First-principles data

Crystal  Symmetry  Theory  Remark  Energy relative to the P4mm ordering with 40% unlike pairs [meV per atom]
YSc2In3N6  I4mm  HSE06  doubtful: it includes the strain energy of another functional's geometry  -4.151